DFT results

Within PBEsol, P$_\text{S}$ in a sheet of molybdenum disulfide (doped with 4.17% phosphorus) (remark: doubtful) is found to have an electron affinity of 5.82 eV.

Within HSE06@PBE, the (11-20) surface of KO3Cl phase II [R3m] (11.4 Å film) is found to have an electron affinity of 0.77 eV.

Within r2SCAN, the (100) surface of GeTiO4 [P-421m] (4.6 Å film) is found to have an electron affinity of 4.97 eV.

An ultrathin sheet of Cd1 O6 Sn5 [Pm, monoclinic] (2L) was studied in PBE+D3(BJ) (remark: doubtful), where its electron affinity equals 3.40 eV.

A sheet of Be2PI [R3m] (3 layers) was studied in HSE06 (remark: doubtful), where its electron affinity equals 5.54 eV.

Within PBE, Si substituting for Sb in a sheet of BiSbTe3 (under +0.8% of biaxial strain in its plane, 14.3% Si) is found to have an electron affinity of 4.84 eV.

An ultrathin sheet of Pt3 S5 Se1 [R3, rhombohedral] (1L) was studied in LDA (remark: doubtful), where its electron affinity equals 4.89 eV.

Within PBEsol, an ultrathin sheet of Ge2 S1 Se1 [Pmc2$_{1}$, orthorhombic] (4L) (remark: doubtful) is found to have an electron affinity of 3.99 eV.

Within PBE0@PBE, the Mg1 O2 Zn1 (110) surface [P4/mmm, tetragonal] (10.7 Å thick) is found to have an electron affinity of 2.76 eV.

Within HSE06, a neutral S vacancy (site 1 of 4) in a sheet of Mo3S4Te2 (27-atom cell) (remark: doubtful) is found to have an electron affinity of 3.54 eV.

the As5 Ga4 In1 (11$\bar{2}$0) surface [R3m, rhombohedral] (6.2 Å thick) was studied in PBE, where its electron affinity equals 4.58 eV.

Within HSE06, a (110) film of TiSnS4 (about 8 Å thick (on the ordered crystal's own axes), with Te for the outermost S) is found to have an electron affinity of 5.25 eV.